{"compound": "Pb adatom on a free-standing h-BN monolayer with a 21.8° 5-7 grain boundary with B-B bonds", "method": "RPBE on r2SCAN+rVV10 geometries", "remark": "the same calculation in r2SCAN+rVV10 missed its lab check", "E_ads at the most favorable site, referenced to the isolated atom, positive for binding [eV]": 0.19, "penetration transition-state energy vs. free atom [eV]": 6.54, "energy at the global minimum site vs. adatom on the pristine sheet [eV]": -0.17, "energy difference between the penetration transition state and an adatom on the pristine sheet, positive if the transition state is higher [eV]": 6.56}